| compound | system | theory | farthest excursion of the struck atom (after a recoil of 32.6 eV) [Å] | farthest excursion of the struck atom (after a recoil of 35.7 eV) [Å] |
|---|---|---|---|---|
| BN | recoiling B atom, hexagonal BN structure, bonded to 3 N, 192-atom cell at 0 K, at r2SCAN+rVV10's lattice, kicked along [-0.54 -0.46 1 0.4], 43° from pointing at a bonded neighbour, on a line that passes 0.8 Å from the B atom 5.0 Å ahead | r2SCAN molecular dynamics | 4.82 | 5.76 |